Computed values

| Compound | Space group | System | Method | Remark | Result |
|---|---|---|---|---|---|
| ordered In0.5Ga0.5P0.25As0.75 | P3m1 | - | HISS+SOC | - | computed VBM–CBM gap 0.8 eV |
| TiSi3O8 | Cmmm | - | DFT (r2SCAN) | - | volume 8 Å3/atom |
| AlB2-type VB2 | P6/mmm | - | PBEsol+DMFT | - | largest local d moment surviving at long times in the paramagnet 0.134 μB; largest instantaneous d-shell magnetic moment 1.761 μB; quasiparticle mass renormalization 1.187 |
| Mg4ZnCdAs4 | Cm | - | DFT-PBEsol | - | bulk modulus B 54 GPa |
| SnGeSiO6 | P312 | -1.5% (0001) biaxial strain | SevenNet-l3i5 (machine-learned potential) | - | E_strain 6.109 meV atom⁻¹; average in-plane stress (σxx + σyy)/2 (tensile > 0) -6.689 GPa |
| Ni3Cu | R-3m | - | DFT-PBEsol | doubtful: it relaxed to a cell whose proportions differ from the given one's by over 8% | density of electronic states g(E) within roughly 0.4 eV on either side of the Fermi level 1.290 states/eV per atom; spin polarization near the Fermi level -55.31 %; max. atomic spin moment ms 0.649 μB |
| Li2H6PtO6 | P-3 | -2.25% biaxial strain in the (0001) plane | BEEF-vdW | - | volume 8 Å3/atom |
| YZrAs2 | R-3m | - | hybrid DFT (HSE06) | - | computed VBM–CBM gap 0.0 eV |
| Cr2MoVN4 | P3m1 | +2.4% (0001) biaxial strain | DFT (LDA) | - | volume 9 Å3/atom |
| In3GaP3Sb | R3m | -3% uniaxial strain along [1-100] | PET-OMat-S (machine-learned potential) | - | E_strain 6.084 meV atom⁻¹; axial stress under uniaxial loading (tensile positive) -2.348 GPa |
| orthorhombic lanthanum gallium oxide | Pnma | +1.5% (001) biaxial strain | DFT-PBEsol | - | E_strain 4.074 meV atom⁻¹; average in-plane stress (σxx + σyy)/2 (tensile > 0) 3.614 GPa |
| Sr2BaAl | P4mm | - | hybrid DFT (HSE06) | - | heat of formation -0.1 eV per atom |
| YScCuAg | P4mm | - | DFT-PBEsol | - | bulk modulus B 85 GPa |
| SnPbInI7 | Cm | - | DFT-PBEsol | doubtful: two programs disagree under PBEsol | directional harmonic mean hole mass ⟨1/mh*⟩⁻¹ 1.608 m0 |
| L1₁-ordered PtCu | - | - | DFT (r2SCAN) | - | density of electronic states g(E) within roughly 0.2 eV on either side of the Fermi level 0.393 states/eV per atom; mean Fermi speed 7.969 10⁵ m/s; orientationally averaged unscreened plasma frequency 7.171 eV; ħω_p,ab 8.020 eV; Drude plasma frequency for light polarized along c 5.066 eV; ρ × λ (directional average) 8.303 10⁻¹⁶ Ω m² |
| ordered Ga0.25Al0.75As0.25Sb0.75 | Amm2 | at a pressure of 2 GPa | hybrid DFT (HSE06) | - | volume 27 Å3/atom |
| ordered Cd0.6Mg0.4Te | R3m | - | DFT (r2SCAN) | without LO-TO splitting | highest phonon wavenumber at q = 0 (without LO–TO splitting) 271 cm-1 |
| ScLi2Sb | P4/mmm | - | DFT (r2SCAN) | - | heat of formation -0.6 eV per atom |
| ordered CsMg0.5Cd0.5As | P-4m2 | - | PET-OMAD-S (machine-learned potential) | - | volume 30 Å3/atom |
| Zr2TiNb6 | Fmmm | - | PET-MAD-S 1.6 (machine-learned potential) | - | volume 19 Å3/atom |
| Sc2ZnAg | Fm-3m | - | rVV10 | - | volume 20 Å3/atom |
| CsSnGaF6 | P1 | uniaxially strained by -3.6% along [001], zero transverse strain | DFT-PBEsol | without LO-TO splitting | highest phonon wavenumber at q = 0 (without LO–TO splitting) 533 cm-1 |
| CsMg4As3 | P4/mmm | - | DFT-PBEsol | - | single-crystal elastic constant C13 10.93 GPa; single-crystal elastic constant C33 39.77 GPa; single-crystal elastic constant C44 11.31 GPa; Poisson's ratio from the Hill-averaged bulk and shear moduli 0.224; polycrystalline longitudinal elastic wave velocity vl 3.879 km/s; isotropic aggregate VS 2.314 km/s |
| Ni2AgCuIn2 | P3m1 | -1% (11-20) biaxial strain | DFT-PBEsol | - | volume 15 Å3/atom |
| Ag5Pd | R32 | in the Ag5In lattice | DFT (r2SCAN) | - | lowest optical phonon frequency at Γ (imaginary shown as negative) 61.41 cm-1 |
| Ta2Al | Fmmm | - | r²SCAN+SOC | - | volume 17 Å3/atom |
| ZrAgAu4 | F-43m | - | DFT (r2SCAN) | without LO-TO splitting | highest phonon wavenumber at q = 0 (without LO–TO splitting) 248 cm-1 |
| Mn5S4Se | Cm | - | hybrid DFT (HSE06) | not the ground state | max. atomic spin moment ms 4.563 μB |
| MgZnGeSe2S2 | C2 | - | evGW0@PBEsol | - | computed VBM–CBM gap 3.1 eV |
| calcite calcium carbonate | R-3c | +1.5% (10-10) biaxial strain | DFT (r2SCAN) | - | E_strain 1.611 meV atom⁻¹; average in-plane stress (σxx + σyy)/2 (tensile > 0) 1.669 GPa |
| InB3N4 | P-43m | -1% (111) biaxial strain | GFN1-xTB (tight binding) | - | E_strain 2.497 meV atom⁻¹; average in-plane stress (σxx + σyy)/2 (tensile > 0) -4.979 GPa |
| K2HgBr4 (potassium tetrabromomercurate(II)) | C2/m | - | DFT-PBEsol | - | volume 33 Å3/atom |